Computed values

With HSE06, we obtain for Sr2MgIn3 [Cm] a calculated band gap of 0.00 eV.
With HSE06, we obtain for Rh3Cu6InSn2 [C2/m] (applied [010]–[100] shear of +4.5%) a calculated band gap of 0.00 eV.